Simulation summary

We ran Boltzmann equation in PET-MAD, on a structure that the potential relaxed and DFT didn't on CsCuTeO3 in C2/m (temperature: 300) and found that its share of the lattice thermal conductivity that is tunnelling between modes at 300 K by the Boltzmann equation in a learned potential is 21 %, its share of the heat-carrying phonons' scattering that is by four-phonon collisions at 300 K by the Boltzmann equation in a learned potential is 21 % and its free path beyond which half of the heat is carried at 300 K by the Boltzmann equation in a learned potential is 6.4 nm.